DFT results

rhombohedral BiAlSc$_2$O$_6$ in No. 146; MACE-MPA-0 (machine-learned potential); average volume per atom 12.0 Å³ per atom